DFT results

compound; functional; remark; D(0 K) [eV]
LuBr⁻ → Br⁻ + Lu (gas phase); ωB97M-V//ωB97X-D3(BJ); "not checked against measurements; includes a large, rough spin-orbit shift; an atom's spin-orbit lowering may be too small; more diffuse functions might bind the anion more"; 1.86
dissociation of gaseous TaCl3(OH)⁺ into TaCl2(OH) and Cl⁺; ωB97M-V//ωB97X-D3(BJ); "not checked against measurements; a ground state's spin is unsure; spin-contaminated"; 10.41